Computed values

formula & space group & functional & remark & result \\
\hline
CdTh₃Pa₂Te₄ & P4/mmm & r2SCAN+rVV10 & - & density 10.62 g/cm³; energy above competing phases 165 meV/atom; cohesive energy 5.22 eV/atom; states at Fermi level 0.51 per eV per atom \\
LiTaMnH₆ & F4̄3m & DFT (r2SCAN) & - & shear modulus 57 GPa; Young's modulus 150 GPa \\
BeGe2P2 & P-4m2 & r2SCAN+rVV10 & - & volume 18.4 Å³/atom \\
BeMoO₄ & I4̄ & the RPA on formation and cohesion (on r2SCAN's orbitals) & - & formation energy by the RPA -2.21 eV per atom; cohesive energy by the RPA 5.44 eV per atom \\
RaRhCuH6 & C2/m & r2SCAN+rVV10 & - & magnetic moment 0.00 μB/atom \\
chalcopyrite CdSiAs₂ & I4̄2d & r2SCAN+rVV10 & - & bulk modulus 71 GPa \\
Mg3Fe13V8O32 & C2/m & r2SCANh & - & volume 10.4 Å³/atom \\
Ca₂SnPF₃ & P6₃mc & DFT (r2SCAN) & - & volume 18.1 Å³/atom \\
Rb₈Sr₆Lu₆SnTe₇O₄₂ & P1̄ & DFT (r2SCAN) & - & shear modulus 92 GPa; Young's modulus 228 GPa \\
CaSn₂ & P6₃/mmc & r2SCAN+rVV10 & - & formation energy -0.47 eV/atom \\
Sc2RhIr4AlB2 & P4/mbm & DFT (r2SCAN) & - & bulk modulus 243 GPa \\
V₃Ni₆ZnGa₂ & P3̄m1 & DFT (r2SCAN) & the magnetic order is undecided & largest atomic moment 0.64 μB; magnetisation 0.00 T; size of the spin polarisation at Fermi level 0.00 %; lead of parallel spins over the best other order -1 meV per magnetic atom \\